Calculations on the lithium tin oxide Li4SnO4 [Cmcm, orthorhombic] with r2SCAN+D3(BJ) (remark: doubtful: it includes the strain energy of another functional's geometry) yield an energy of formation of -2.1 eV/atom.
Calculations on the Pd-Cu-Au compound PdCuAu3 [Cm, monoclinic] with PET-OMAD-S (machine-learned potential) yield an energy of formation of -0.1 eV/atom.